Calculated properties

formula; symmetry; system; method; remark; ²⁷Al isotropic hyperfine coupling constant [MHz]; ²⁷Al dipolar hyperfine coupling b (A∥ = a_iso + 2b) [MHz]
alpha-Al₂O₃; R-3c, No. 167; complex formed by a F atom occupying an O lattice site and a Cl atom occupying an O lattice site, charge -1, spin 1/2, about C1 symmetry, nucleus: Al with 5 O at 1.83 to 2.23 Å, 2.44 Å from the atom with the most spin; HSE; "this charge is never the stable one; the isotropic part lacks core polarization"; 798; 27.7
2H-AlN; -; complex formed by the N vacancy and a Li atom occupying an Al lattice site, charge 0, spin 1/2, about Cs symmetry, nucleus: Al with 4 N at 1.86 to 1.91 Å, 3.0 Å from the atom with the most spin, mean of 2 alike; DD-PBE0 on HSE06 geometries; "rough, as it's sensitive to the k-mesh; the isotropic part lacks core polarization"; 10.9; 0.82
rutile SnO₂; -; complex formed by a N atom occupying an O lattice site and an Al atom occupying a Sn lattice site, charge -1, spin 1/2, about C2v symmetry, nucleus: Al with 5 O at 1.92 to 1.97 Å and 1 N at 2.03 Å, part of the defect, 2.03 Å from the atom with the most spin; DD-PBE0 on HSE06 geometries; the isotropic part lacks core polarization; -24.2; 0.59
α-quartz SiO₂; P3₂21, No. 154; complex formed by Li at an interstitial site and an Al atom occupying a Si lattice site, charge +1, spin 1/2, about C1 symmetry, nucleus: Al with 4 O at 1.67 to 1.82 Å and 1 Li at 2.58 Å, part of the defect, 1.82 Å from the atom with the most spin; DD-PBE0 on HSE06 geometries; "HSE06, which gave the structure, may spread the hole too far; the isotropic part lacks core polarization"; -24.8; 1.31
rutile TiO₂; -; complex formed by a F atom occupying an O lattice site and an Al atom occupying a Ti lattice site, charge -1, spin 1/2, about C1 symmetry, nucleus: Al with 5 O at 1.87 to 1.95 Å and 1 F at 1.91 Å, part of the defect, 3.48 Å from the atom with the most spin; PBEsol on HSE06 geometries; the isotropic part lacks core polarization; 0.13; 0.21